DFT results

| crystal | system | theory | remark | result |
|---|---|---|---|---|
| Al substituting for Ni at the Σ3 (112)[1-10] symmetric tilt grain boundary in CsCl-type NiAl | one antisite atom per 0.80 nm² | RPBE | not checked against measurements | E_seg at the most stable segregation site, relative to a substitutional site in bulk NiAl (negative if bound) -0.45 eV |
| Mn replacing Ni at the coincidence interface of NiAl(110) with O-terminated α-quartz SiO2(0001) | solute in place of Ni, 0.9 Å away from the interface plane, areal density one solute per 1.74 nm², 15:8 cell matching, rotation angle 30°, SiO2 in-plane strains of 2.9% and 0.8% | r²SCAN | not checked against measurements; an idealized interface, with no sites tried inside the SiO2; the partner has distorted | solute binding energy relative to a substitutional site in bulk NiAl, negative if bound -1.19 eV |
| P replacing Ni at the coincidence heterointerface of NiAl(110) and the Ta-terminated (0001) face of WC-prototype TaN | area per solute 1.51 nm², supercell with 13:20 surface cells, rotation angle 16.1°, in-plane strains in TaN of 1.5% and -0.6% | r²SCAN | not checked against measurements; an idealized interface, with no sites tried inside the TaN | E_seg at the most stable segregation site, relative to a substitutional site in bulk NiAl (negative if bound) -2.04 eV |
| P substituting for Ni at the coincidence interface of NiAl(110) with Ru(0001) | substituting for Ni 0.5 Å from the interface plane, one solute atom per 0.93 nm², matched at 8:15 surface cells, rotated by 30°, Ru strained by -0.2% and -2.2% | r²SCAN | not checked against measurements; an idealized interface, with no sites tried inside the Ru; the solute relaxes over 1 Å off that site | solute binding energy relative to a substitutional site in bulk NiAl, negative if bound -1.72 eV |
| S substituting for Al at the metastable form of the coincidence interface of NiAl(110) with N-terminated wurtzite AlN(000-1) | solute in place of Al, 1.3 Å away from the interface plane, areal density one solute per 0.93 nm², 8:11 cell matching, rotation angle 12.4°, AlN in-plane strains of 3.7% and -2.7% | r²SCAN | not checked against measurements; an idealized interface, with no sites tried inside the AlN; the clean interface may be only metastable; the solute relaxes over 1 Å off that site | solute binding energy relative to a substitutional site in bulk NiAl, negative if bound -1.40 eV |